Formula & Space group & Functional & Average volume per atom [A^3/atom] \\
\hline
Ta$_{5}$Mn$_{4}$Rh & P4/mmm & MACE-MPA-0 (machine-learned potential) & 15 \\